{"compound": "a-HfO₂, initially bare, after adding HBr at 0.8 nm⁻²", "system": "recoil ejection of OH from the surface, single trajectory, recoil energy 8.44 eV, whole OH group kicked along the outward surface normal, 2 O–Hf bonds to the surface, group's O atom 1.17 Å below the topmost atom, 1.19 nm² cell, 0 K", "method": "r2SCAN molecular dynamics", "remark": "a learned potential made the glass", "maximum atomic displacement in the slab as the OH clears the surface [angstrom]": 0.30}
{"compound": "initially bare Al(100), then modified (added F: 12.6 per nm²)", "system": "recoil ejection of AlF from the surface, kick along the outward normal to the group AlF as a whole with ligands that it shared with its neighbours, which has 5 Al-F, 2 Al-Al and 1 F-Al bonds to the surface and whose Al lies 1.16 Å below the highest atom, 1.27 nm² cell at 0 K, one trajectory after a recoil of 13.35 eV", "method": "r2SCAN molecular dynamics", "maximum atomic displacement in the slab as the AlF clears the surface [angstrom]": 1.44}